Crystal & Symmetry & System & Functional & Remark & Result \\
\hline
monoclinic Ba$_{2}$SrCdS$_{4}$ & P2/m & - & MACE-MPA-0 (machine-learned potential) & - & lowest optical-branch frequency at the BZ center (negative for an imaginary mode) -36.60 cm^-1 \\
tetragonal Co$_{6}$CuRuAl$_{4}$ & I4mm & - & DFT (LDA) & - & calculated energy gap 0.00 eV \\
PoO2 & Fm-3m & +1% biaxial strain in the (001) plane & DFT-PBEsol & - & lowest optical-branch frequency at the BZ center (negative for an imaginary mode) 110.2 cm^-1 \\
rhombohedral ZrSHCl & R3m & - & r²SCAN+D3(BJ) & - & formation enthalpy -1.61 eV atom⁻¹ \\
LaNi2As2 & P-3m1 & - & PET-OMat-S (machine-learned potential) & - & formation enthalpy -0.72 eV atom⁻¹ \\
cubic RhZnCu$_{4}$ & F$\bar{4}$3m & - & vdW-DF-cx & - & formation enthalpy 0.02 eV atom⁻¹ \\
tetragonal MgAlGaSnAs$_{4}$ & I$\bar{4}$ & - & hybrid DFT (HSE06) & without LO-TO splitting & highest phonon wavenumber at q = 0 (without LO–TO splitting) 338 cm^-1 \\
KCu4P3 & R-3m & - & PET-OMat-S (machine-learned potential) & - & bulk modulus B 63 GPa \\
trigonal Hf$_{3}$MoAl$_{2}$ & P$\bar{3}$m1 & - & MACE-MPA-0 (machine-learned potential) & without LO-TO splitting & highest phonon wavenumber at q = 0 (without LO–TO splitting) 286 cm^-1 \\
monoclinic CaAl$_{2}$O$_{4}$ & P2$_{1}$/m & [100] axis strained uniaxially by -1.2% & DFT-PBEsol & - & ΔE vs. the undeformed cell 1.831 meV/atom; axial stress under uniaxial loading (tensile positive) -4.773 GPa \\
tetragonal MgNiO$_{2}$ & I4$_{1}$/amd & biaxial ε$_{∥}$ = +1%, (001) plane & DFT (r2SCAN) & not the ground state; without LO-TO splitting & highest phonon wavenumber at q = 0 (without LO–TO splitting) 518 cm^-1 \\
trigonal Ru$_{2}$AlSi$_{2}$ & P$\bar{3}$m1 & lattice parameters set to Co$_{2}$AlSi$_{2}$ values & DFT (r2SCAN) & - & lowest optical-branch frequency at the BZ center (negative for an imaginary mode) 172.9 cm^-1 \\